First-principles data

| Formula | Space group | Method | Result |
|---|---|---|---|
| Nb2RhZn | Pmmm | r²SCAN | color coordinate L* 81; CIELAB a* 3; CIELAB b* 5; CIE 1976 a,b chroma 5 |
| SmMoO$_4$Cl | C2/m | r²SCAN | bulk modulus 75 GPa |
| Sc$_6$PSe$_3$S$_2$ | C2/m | r²SCAN | bulk modulus 93 GPa |
| Cs$_2$VBr$_4$ | I4/mmm | r2SCAN+U+rVV10 | shortest V–Br distance 2.66 Å; shortest Cs–Br distance 3.59 Å |
| Ge$_7$F$_{16}$ | Cc | r2SCAN with spin–orbit coupling | spin splitting of the valence band 0.00 meV; spin-orbit-induced spin splitting in the conduction band 6 meV |
| Y2MgIr2 | C2/c | r²SCAN | avg. Im ε$_{inter}$ for λ from 800 to 2500 nm 30 |
| ScZr$_2$As$_2$ | P4/mbm | r²SCAN | unscreened plasma frequency 1.90 eV; square root of the mean-square Fermi velocity 2.53 ×10⁵ m/s; figure of merit ρ$_{0λ}$ 35.8 ×10⁻¹⁶ Ω m²; ω$_p$,min 1.38 eV; plasma frequency along the direction where it is highest 2.66 eV; resistivity–mean free path product along the best axis 18.9 ×10⁻¹⁶ Ω m² |
| CaCd2Br6 | C2/m | r2SCAN+rVV10 | mean atoms-in-molecules (AIM) charge on Ca 1.55 e; mean atoms-in-molecules (AIM) charge on Cd 1.08 e; mean atoms-in-molecules (AIM) charge on Br -0.62 e |
| C$_{11}$H$_{13}$ON$_4$Cl | P1 | r2SCAN+rVV10 shifted to the HSE06 gap | refractive index at 589 nm in a direction 41° from the a axis 1.56; n(589 nm) at 39° from the b axis 1.83; n (λ = 589 nm, E at 43° to c) 2.01 |
| RbIBr | I4/mmm | HSE06 | calculated bandgap 2.81 eV |
| La$_3$SbSe$_2$ | P-3m1 | r2SCAN+rVV10 | average QTAIM atomic volume of La 23.9 Å^3; average QTAIM atomic volume of Sb 42.1 Å^3; average QTAIM atomic volume of Se 33.9 Å^3 |
| KGaSe$_2$ | C2/c | r2SCAN+rVV10 | centroid of the occupied Se 4p PDOS (E$_{VBM}$ = 0) -1.69 eV |